DFT results

the TS of the protolysis MoOCl<sub>2</sub>I<sub>2</sub>(g) + HI(g) → MoOClI<sub>3</sub>(g) + HCl(g) (S = 0 pathway) was studied in ωB97X-D3(BJ), where its interatomic distance R(H-Cl) of the incipient bond equals 1.87 angstrom and its Mayer's bond order for the nascent hydrogen-chlorine bond equals 0.20.

the TS of the protolysis Sn(CH<sub>3</sub>O)Cl<sub>3</sub>(g) + CH<sub>3</sub>OH(g) → Sn(CH<sub>3</sub>O)<sub>2</sub>Cl<sub>2</sub>(g) + HCl(g) (S = 0 pathway) was studied in ωB97X-D3(BJ), where its interatomic distance R(H-Cl) of the incipient bond equals 1.44 angstrom and its Mayer's bond order for the nascent hydrogen-chlorine bond equals 0.67.

Within ωB97X-D3(BJ), the TS of the protolysis WOCl<sub>4</sub>(g) + CH<sub>3</sub>CH<sub>2</sub>OH(g) → WO(CH<sub>3</sub>CH<sub>2</sub>O)Cl<sub>3</sub>(g) + HCl(g) (S = 0 pathway) is found to have an interatomic distance R(H-Cl) of the incipient bond of 1.50 angstrom and a Mayer's bond order for the nascent hydrogen-chlorine bond of 0.59.

the TS of the protolysis SnCl<sub>4</sub>(g) + CH<sub>3</sub>CH<sub>2</sub>OH(g) → Sn(CH<sub>3</sub>CH<sub>2</sub>O)Cl<sub>3</sub>(g) + HCl(g) (S = 0 pathway) was studied in ωB97X-D3(BJ), where its interatomic distance R(H-Cl) of the incipient bond equals 1.44 angstrom and its Mayer's bond order for the nascent hydrogen-chlorine bond equals 0.67.

Within ωB97X-D3(BJ), the reactant complex of the gas-phase protolysis Ta(OH)2Cl3 + H2O → Ta(OH)3Cl2 + HCl (singlet) is found to have a H–Cl distance (bond formed in the reaction) of 2.67 angstrom and a MBO of the H–Cl bond that forms in the reaction of 0.00.

the reactant complex of the gas-phase protolysis TiCp(OH)Cl2 + H2O → TiCp(OH)2Cl + HCl (spin multiplicity 1) was studied in ωB97X-D3(BJ), where its H–Cl distance (bond formed in the reaction) equals 2.72 angstrom and its MBO of the H–Cl bond that forms in the reaction equals 0.03.

the gas-phase proton-transfer ligand exchange between NiCl₂ and (CH₃)₂NNH₂ forming Ni(CH₃N(CH₃)NH)Cl + HCl was studied in ωB97X-D3(BJ), where its length of the new hydrogen–chlorine bond in the second reaction product equals 1.28 angstrom and its Mayer bond order between the newly bonded H and Cl atoms in the second product equals 0.99.